Computed values

DFT-PBEsol run on Rb2GeCl5Br in I4mm finished: formation energy = -1.43 eV atom⁻¹
DFT-HSE06 run on TiTa2VC3 in R3m finished: formation energy = -0.72 eV atom⁻¹
LAK run on Ta2Mo5 in I4/mmm (remark: doubtful: it includes the strain energy of another functional's geometry) finished: formation energy = -0.07 eV atom⁻¹
DFT-HSE06 run on Nb5Cu in P4/mmm finished: formation energy = 0.06 eV atom⁻¹
rVV10 run on ScInN2 in C2/m (remark: doubtful: it includes the strain energy of another functional's geometry) finished: formation energy = -0.83 eV atom⁻¹
DFT-r2SCAN run on SrCu3O4 in Cmmm finished: formation energy = -1.33 eV atom⁻¹
DFT (LDA) run on Ta2W2MoN5 in P3m1 finished: formation energy = -0.96 eV atom⁻¹
DFT-r2SCAN run on YIrAl2 in Cmcm finished: formation energy = -0.94 eV atom⁻¹
OFR2 run on BeTe in F-43m finished: formation energy = -0.44 eV atom⁻¹
DFT-r2SCAN run on LiYSSe in R3m finished: formation energy = -2.06 eV atom⁻¹
DFT-HSE06 run on Mg2Y2AgAu3 in I4mm finished: formation energy = -0.63 eV atom⁻¹
DFT-PBEsol run on MgLuCuP2 in P3m1 finished: formation energy = -0.89 eV atom⁻¹
SCAN+rVV10 run on ordered MgSn0.5Ge0.5O3 in C2/m finished: formation energy = -2.29 eV atom⁻¹
vdW-DF-C09 run on Cu3N in P6322 finished: formation energy = 0.25 eV atom⁻¹ [lab value: Cu3N (D0_9, Pm-3m): formation enthalpy = 74.4 kJ/mol (298.15 K)]
DFT-r2SCAN run on Hf2ZrS2Te2Se2 in C2/m (remark: doubtful: it includes the strain energy of another functional's geometry) finished: formation energy = -1.46 eV atom⁻¹
OFR2 run on MnPt2 in Immm (remark: not the ground state) finished: formation energy = -0.31 eV atom⁻¹